amorphous InGaZnO4 (a-InGaZnO4), In atom (bonded to 6 O at 2.17 to 2.25 Å), non-defective cell, melt-quench realization 4 by HSE06 on r2SCAN geometries (remark: such values missed their lab check, which had only other elements; a learned potential made the glass) => quadrupole coupling C_Q of ¹¹⁵In 160 MHz
amorphous indium-gallium oxide (2:1 In:Ga), In atom (bonded to 5 O; 3.15 Å from the defect) at an O vacancy holding two H (charge +2; as one H on metal and a hydroxyl; the missing O was bonded to 3 In and 1 Ga; nearest metals In at 2.1 Å, Ga at 2.1 Å, In at 2.4 Å, In at 2.6 Å and In at 3.3 Å) by HSE06 on r2SCAN geometries (remark: such values missed their lab check, which had only other elements; a learned potential made the glass) => quadrupole coupling C_Q of ¹¹⁵In 245 MHz
non-crystalline In–Ga–Zn oxide with [In]:[Ga]:[Zn] = 10:1:1, In atom (bonded to 6 O at 2.15 to 2.27 Å), non-defective cell, melt-quench realization 1 by HSE06 on r2SCAN geometries (remark: such values missed their lab check, which had only other elements; a learned potential made the glass) => quadrupole coupling C_Q of ¹¹⁵In 102 MHz
amorphous In-Ga-Zn oxide (In:Ga:Zn = 3:1:2), In atom (bonded to 4 O; to 5 O without the defect; 2.46 Å from the defect) at an O vacancy holding one H (charge -1; as H on metal; the missing O was bonded to 3 In and 1 Zn; nearest metals In at 1.7 Å, In at 2.1 Å, In at 2.5 Å, In at 2.7 Å and Zn at 3.7 Å) by LAK on r2SCAN geometries (remark: such values missed their lab check, which had only other elements; a learned potential made the glass; it may ionize in a larger cell; metals trap two of the electrons, and in HSE06 such forms are almost never as stable as charge +1) => quadrupole coupling C_Q of ¹¹⁵In -290 MHz
amorphous In2O3, In atom (bonded to 5 O; to 7 O without the defect; 2.38 Å from the defect) at interstitial H (charge -1; as a hydroxyl; nearest metals In at 2.4 Å, In at 2.5 Å, In at 2.6 Å, In at 2.8 Å and In at 3.1 Å) by r2SCAN (remark: such values missed their lab check, which had only other elements; a learned potential made the glass; the structure isn't a minimum in HSE06; metals trap two of the electrons, and in HSE06 such forms are almost never as stable as charge +1; includes a lasting rearrangement of the glass) => quadrupole coupling C_Q of ¹¹⁵In -191 MHz, field-gradient asymmetry η 0.78
non-crystalline In–Ga–Zn oxide with [In]:[Ga]:[Zn] = 2:2:1, In atom (bonded to 5 O and 1 H; to 5 O without the defect; 2.11 Å from the defect) at interstitial H (charge -1; as H on metal; nearest metals Zn at 1.6 Å, In at 2.1 Å, Ga at 2.7 Å, In at 2.8 Å and In at 3.3 Å) by r2SCAN (remark: such values missed their lab check, which had only other elements; a learned potential made the glass; usually not the lowest form at this charge; includes a lasting rearrangement of the glass) => quadrupole coupling C_Q of ¹¹⁵In -177 MHz, field-gradient asymmetry η 0.48
non-crystalline In–Ga–Zn oxide with [In]:[Ga]:[Zn] = 5:1:3, In atom (with a share of the trapped electrons; neighbours O at 2.09, 2.12 and 2.24 Å; nearest metal In at 2.98 Å; 1.62 Å from the defect) at an O vacancy (charge 0; the missing O was bonded to 2 In, 1 Ga and 1 Zn; nearest metals In at 1.6 Å, In at 2.0 Å, Zn at 2.5 Å, Ga at 2.8 Å and Zn at 3.6 Å) by r2SCAN (remark: such values missed their lab check, which had only other elements; a learned potential made the glass) => quadrupole coupling C_Q of ¹¹⁵In 233 MHz, field-gradient asymmetry η 0.77
amorphous indium-zinc oxide (1:1 In:Zn), In atom (bonded to 6 O at 2.15 to 2.23 Å), non-defective cell, melt-quench realization 3 by LAK on r2SCAN geometries (remark: such values missed their lab check, which had only other elements; a learned potential made the glass) => quadrupole coupling C_Q of ¹¹⁵In -107 MHz
amorphous In-Ga-Zn oxide (In:Ga:Zn = 2:1:2), In atom (bonded to 6 O at 2.10 to 2.60 Å), defect-free, quenched sample 3 by r2SCAN with semicore states (remark: such values missed their lab check, which had only other elements; a learned potential made the glass; the sign means little, as η is near 1) => quadrupole coupling C_Q of ¹¹⁵In 128 MHz
non-crystalline In–Ga–Zn oxide with [In]:[Ga]:[Zn] = 5:1:6, In atom (with a share of the trapped electrons; neighbours O at 2.10, 2.16 and 2.23 Å; nearest metal Zn at 2.56 Å; 3.57 Å from the defect) at interstitial H (charge -1; as a hydroxyl; nearest metals In at 2.2 Å, Zn at 2.4 Å, Zn at 2.5 Å, In at 2.5 Å and In at 2.9 Å) by r2SCAN (remark: such values missed their lab check, which had only other elements; a learned potential made the glass; metals trap two of the electrons, and in HSE06 such forms are almost never as stable as charge +1; includes a lasting rearrangement of the glass) => quadrupole coupling C_Q of ¹¹⁵In -400 MHz, field-gradient asymmetry η 0.51
amorphous In-Ga-Zn oxide (In:Ga:Zn = 2:1:1), In atom (bonded to 6 O; 2.65 Å from the defect) at an O vacancy (charge +2; the missing O was bonded to 2 In and 2 Zn; nearest metals Zn at 2.2 Å, Zn at 2.4 Å, In at 2.5 Å, In at 2.7 Å and Ga at 2.9 Å) by HSE06 on r2SCAN geometries (remark: such values missed their lab check, which had only other elements; a learned potential made the glass; includes a lasting rearrangement of the glass) => quadrupole coupling C_Q of ¹¹⁵In 337 MHz
amorphous In-Ga-Zn oxide (In:Ga:Zn = 4:2:3), In atom (bonded to 5 O; 2.88 Å from the defect) at an O vacancy holding one H (charge -1; as H on metal; the missing O was bonded to 1 In, 1 Ga and 1 Zn; nearest metals Ga at 1.4 Å, In at 1.8 Å, Zn at 2.2 Å, In at 3.2 Å and Zn at 3.3 Å) by HSE06 on r2SCAN geometries (remark: such values missed their lab check, which had only other elements; a learned potential made the glass; it may ionize in a larger cell; metals trap two of the electrons, and in HSE06 such forms are almost never as stable as charge +1) => quadrupole coupling C_Q of ¹¹⁵In -121 MHz